Si$_{0.5}$Ge$_{0.5}$(100)-2×1 with one F saturating the dangling bond of each dimer atom, etch step (*Si)2SiF2 + F2(g) → (*Si)SiF3 + *SiF (F2 breaking the Si-Si back bond; once the site has reacted with 1 F2), at the Si that starts bonded to F at 1.59, F at 1.59, Si at 2.33 and Si at 2.34 Å, whose 2.34 Å bond breaks, 1.22 nm² cell by r2SCAN+rVV10 (remark: one random arrangement of the alloy) -> shorter formed Si–F bond length, final state 1.61 Å, length of the new Si-F bond in the product, longer of two 1.64 Å
Zn_4 on Ru(0001)-(2×2)-O (0.25 ML, hcp sites), lowest form found, unreacted with the surface by RPBE (remark: the same calculation in r2SCAN+rVV10 missed its lab check; a much lower form may have been missed; a larger cell may hold a lower, longer shape; rests on an intact structure that is metastable against reacting with the surface) -> E$_{b}$ = [n E$_{adatom}$/slab − E$_{cluster}$/slab − (n − 1) E$_{slab}$]/n 0.11 eV, adatom detachment energy (one atom, final state an isolated adatom) 0.21 eV, E$_{form}$ per atom (vs. bulk metal) -0.03 eV, average binding energy per atom of the supported cluster, free-atom reference (positive = bound) 0.77 eV, reaction energy for dissociation into adsorbed fragments of 2 and 2 atoms 0.13 eV
2H-phase MoS$_{2}$ (P63/mmc) with 1% O-for-S substitution (dopant concentration 3.7×10²⁰ cm⁻³), bulk layered crystal, periodic array of neutral dopants, at the undoped r2SCAN+rVV10 lattice, no spin-orbit coupling by TASK on r2SCAN+rVV10 geometries (remark: not checked against measurements) -> rms electron–impurity matrix element times supercell volume at momentum transfer 0.79 Å⁻¹, 0.01 eV from the band edge 5 eV Å³
amorphous-phase In$_{2}$O$_{3}$, H atom (of a hydroxyl; nearest O at 0.992 and 1.74 Å; its O has In at 2.15 Å (which has 6 O), In at 2.25 Å (6 O), In at 2.27 Å (6 O)) at interstitial H (charge +1; as a hydroxyl; nearest metals In at 2.6 Å, In at 2.6 Å, In at 2.6 Å, In at 2.7 Å and In at 2.8 Å) by r2SCAN meta-GGA (remark: such values missed their lab check, which had only other elements; a learned potential made the glass) -> ²H quadrupole coupling C_Q (eQV_zz/h) 0.211 MHz, asymmetry parameter of the nuclear quadrupole interaction 0.04
decomposition of adsorbed Si$_{3}$H$_{8}$ to adsorbed SiH$_{3}$SiHSiH$_{3}$ and adsorbed H on silicon-terminated TiSi(210) (indexed with b < c < a) by harmonic transition-state theory on optB88-vdW//rev-vdW-DF2 (remark: the same calculation in rev-vdW-DF2 missed its lab check on barriers; an adsorbate has partly split; it probably has a faster way to split) -> log10 of the backward rate constant in site⁻¹ s⁻¹ at 300 °C and unit coverages 5.8
Si-N bond-breaking reaction in wet etching of silicon nitride by aqueous F⁻ (cluster model Si(OH)$_{3}$-NHSiH$_{3}$), 2 further explicit waters, etchant at 1 mol/L, associative path by ωB97M-V/SMD//B3LYP-D4 (remark: this method missed its lab check; ωB97M-V's Si-N barriers are far below those from measured etch rates) -> activation free energy at 25 °C (largest rise from the reactants or any earlier minimum) 50.6 kJ/mol, log10 of the pseudo-first-order Eyring rate constant per bond in s⁻¹ at 25 °C and 1 mol/L etchant 3.9, common logarithm of the per-bond second-order rate constant k$_{2}$ in L mol⁻¹ s⁻¹ (Eyring theory, 25 °C, infinite dilution) 4.0
reaction 7 Al(CH3CH(CH2)CH3)3(g) + ZrF4(g) → ZrAl3(s) + 4 Al(CH3CH(CH2)CH3)2F(g) + 13/2 CH3CH(CH3)CH3(g) + 13/2 CH3C(CH2)CH3(g) by RPBE//rev-vdW-DF2 (remark: this method missed its lab check, putting depositions too far uphill) -> electronic reaction energy ΔE$_{r}$ -3.56 eV, reaction Gibbs energy at 200 °C with all gaseous species at partial pressures of 1 bar -10.50 eV, reaction Gibbs energy at 300 °C with all gaseous species at partial pressures of 1 bar -11.88 eV, reaction Gibbs energy at 400 °C with all gaseous species at partial pressures of 1 bar -13.24 eV
Hf$_{0.5}$Zr$_{0.5}$O$_{2}$, polar orthorhombic phase (Pca21), (101) film at -2% biaxial strain, one quasi-random Hf16Zr16O64 cell, lowest unconstrained path found for polarization reversal in 32 formula units by r2SCAN+rVV10 (remark: not checked against measurements) -> energy barrier for polarization reversal 33.1 meV per formula unit
α-cristobalite SiO$_{2}$(101) surface with 4.9 single silanol groups per nm², Si atom (in C3H9O4Si; bonded to H and 2 O, and to O of the surface) of the adsorbed product of the step O-SiHMe(OEt)* + O3 → O-SiH(OEt)(OOOMe)* (earlier: SiHMe(OEt)2 binds at O-H and loses OEt as EtOH), coverage 0.61 per nm² by PBEsol ΔSCF on r2SCAN+rVV10 geometries (remark: its lab check passed, but had no case like this; the product may have lower forms) -> BE(Si 2p3/2) relative to E$_{vac}$ of the surface prior to adsorption (single-line experimental calibration) 107.85 eV, Si 2p3/2 CLS relative to the substrate component -0.55 eV
ruthenium aluminide [Pm$\bar{3}$m, no. 221], free-standing (111) nanofilm (thickness 1.12 nm), 13 atomic layers, both faces Al-terminated, 300 K, current along [10-1], by projection on atomic spheres by r2SCAN meta-GGA -> fraction of the ballistic conductance carried by layer 3 from the top (Al) 0.6 %
vitreous TiSi$_{2}$O$_{6}$, one NO molecule, at one cell's bottleneck, in a ring of 7 Si and 7 O atoms, centred 1.76 Å from the nearest atom of the undisturbed glass, closest contact N to O 2.48 Å by r2SCAN+rVV10 (remark: not checked against measurements; a learned potential made the glass; the search can miss sites where the gas takes an electron or reacts) -> activation energy for permeation, from the gas phase to the top of the easiest path through the glass 0.59 eV, E$_{TS}$ − E$_{min}$ for diffusion (TS: highest point of the easiest path through the glass, min: lowest-energy site) 1.15 eV, zero-point energy correction to the permeation barrier 0.05 eV
polar orthorhombic (Pca21) ZrO2 with Ba on 3.12% of the cation sites and W on 3.12% of the cation sites, stress-free, one quasi-random Zr30BaWO64 cell by HSE06 hybrid DFT (remark: not checked against measurements) -> tr(ε$_{∞}$)/3 4.66